- Mn7SiO12 (#137): r2SCAN+U calculated density 4.78 g/cm3, decomposition energy ΔEd (compound minus competing phases) 21 meV atom⁻¹; vs observed: Mn7SiO12 (braunite, I41/acd): density = 4.77 g/cm³ (single crystal, measured density)